- PtNiSi2 (space group Pmn2_1): DFT-PBE formation energy -0.58 eV/atom
- Hf2Zr2H7O (space group Pm), 2 + 2 superlattice: AM05 (remark: doubtful: it includes the strain energy of another functional's geometry) formation energy -0.95 eV/atom
- MoO3 (space group P4/nmm): DFT-PBEsol formation energy -2.01 eV/atom; vs observed: MoO3 (Pnma): formation enthalpy = -753.6 kJ/mol
- CdSO4 (space group Cmcm): rSCAN (remark: doubtful: it includes the strain energy of another functional's geometry) formation energy -1.52 eV/atom; vs observed: CdSO4 (Pmn21): formation enthalpy = -933.4 kJ/mol, or -1.612 eV/atom (single crystal, 298 K)